Computed values

Sc<sub>2</sub>SeTe<sub>2</sub> [Cc, #9]; DD-RSH-CAM+SOC; theoretical band gap: 1.04 eV
Ag<sub>2</sub>MgS<sub>4</sub>Si [I-4, #82]; WC; volume: 21.5 Å³ per atom